{"formula": "CdHg2ZnTe4", "sg": "P-4m2", "xc": "r2SCAN", "Debye temperature from elastic wave velocities [K]": 158.6}
{"formula": "rhombohedral PtN₂O₂", "sg": "#166", "case": "+1.2% uniaxial strain parallel to [1-100]", "xc": "HSE06+D3(BJ)", "calculated direct gap E_g,dir [eV]": 3.821, "optical transition energy (median) [eV]": 7.103}